{"formula": "Cl2 on hydroxylated monoclinic HfO2(001) with 7.6 bridging OH per nm²", "case": "intact molecule, surface coverage 0.95 nm^-2", "xc": "r2SCAN+rVV10", "shortest bond from adsorbate Cl to surface Hf [Å]": 2.80, "shortest hydrogen bond (O-H···Cl, from the surface's H to the acceptor) [Å]": 2.30, "largest change in Cl-Cl bond length on adsorption [Å]": 0.085}